Formula; Space group; Case; observed; Functional; Remark; Result
CsCl-type ruthenium monosilicide; -; -; -; PBEsol; doubtful: it includes the strain energy of another functional's geometry; energy per atom referenced to the P213 structure -13.04 meV/atom
orthorhombic FePdB2; Amm2, orthorhombic; (001)-plane biaxial strain: +1.2%; -; PBE; -; volume per atom 9.4 Å³ per atom
trigonal GaB3N2Sb2; P3m1, trigonal; -; -; PET-OMAD-S (machine-learned potential); -; "C11 -4466 GPa; C12 4773 GPa; C13 57.39 GPa; C33 353.6 GPa; C44 5.49 GPa"
AlBP2; R3m; -; -; LDA; -; "G_H 73.86 GPa; modulus of elasticity (Hill average) 181.6 GPa; C11 203.7 GPa; C12 50.04 GPa; C13 54.98 GPa"
α-aluminium oxide; -; at 12 gigapascals; -; PBEsol; -; relative volume variation -4.389 %
cubic InCoO3; Pm-3m, cubic; -; -; LDA; doubtful: it includes the strain energy of another functional's geometry; formation energy from the elements -1.23 eV/atom
TaWB4; P-6m2; -; -; PBE; -; volume per atom 9.5 Å³ per atom
tetragonal CdPbAs2; P-4m2, tetragonal; at 2 gigapascals; -; AM05; doubtful; DOS within ~0.2 eV of E_F 0.130 states/eV per atom
InGa2BN4; P3m1; -; -; r2SCAN; -; electron band mass 0.20 m₀
tetragonal CdSnSe2; P4mm, tetragonal; -; -; r2SCAN+rVV10; -; volume per atom 27.2 Å³ per atom
CsRbI8; Pc; -; -; PET-OMat-S (machine-learned potential); -; volume per atom 52.2 Å³ per atom
monoclinic ordered HgSe0.5Te0.5; P2, monoclinic; -; -; MACE-MPA-0 (machine-learned potential); -; volume per atom 32.0 Å³ per atom
hexagonal VWN2; P63/mmc, hexagonal; -; -; r2SCAN; -; DOS within ~0.2 eV of E_F 0.261 states/eV per atom
cubic PrCrO3 (praseodymium chromite); Pm-3m, cubic; -; PrCrO3 (orthorhombic perovskite, Pnma): ordered moment 2.5 μB (for Cr, neutron diffraction); PBEsol; -; maximum local spin moment 2.354 μ_B
CaBaTi2O6; P4/mmm; -; -; HSE06; -; calculated minimum vertical band gap 3.401 eV
monoclinic Pt2NiCd; C2/m, monoclinic; (010)-plane biaxial strain: +1%; -; LDA; -; "d_max from Pt to its first coordination shell 2.833 angstrom; strain perpendicular to the (010) plane -0.955 %"
monoclinic LiBiCl4; C2/m, monoclinic; -; -; PET-MAD-S 1.6+D3(BJ) (machine-learned potential); -; bulk modulus B 17 GPa
tetragonal ordered W0.5Mo0.5O3; P4/nmm, tetragonal; -; -; PBEsol; -; volume per atom 13.9 Å³ per atom
monoclinic Lu3In2N5; C2/m, monoclinic; -; -; PBEsol; -; m_h* (harmonic average over directions) 0.593 m₀
hexagonal GdAgPb; P63/mmc, hexagonal; -; -; PBEsol; doubtful; "DOS within ~0.2 eV of E_F 0.736 states/eV per atom; spin polarization ratio near the Fermi energy -41.04 %"
cubic KBiTi2O6; Fm-3m, cubic; at 6 gigapascals; -; PBE; doubtful; m_h* (harmonic average over directions) 1.425 m₀
A7 antimony; -; -; Sb (amorphous): band gap 0.1 eV; PBE; -; calculated energy band gap 0.00 eV
trigonal Mg3Zn3STe5; P3m1, trigonal; -; -; r2SCAN; -; m_h* (harmonic average over directions) 0.379 m₀
SrB6; Pm-3m; -2.4% uniaxial strain along [110]; -; PBEsol; -; "strain energy per atom 4.254 meV/atom; uniaxial stress (+ tensile, − compressive) -5.397 GPa"